DFT results

RuH₂(PF₃)₄* → RuH(PF₃)₄* + H* on Ru(0001) precovered with 5.7 CO/nm², 1.59 nm² cell by rev-vdW-DF2 -> Ru-H distance in the transition state (breaking bond) 2.35 Å, magnitude of the transition state's imaginary frequency (rigid slab) 292 cm-1, net Bader charge on the adsorbate in the transition state -0.59 e, zero-point correction to the forward barrier -0.05 eV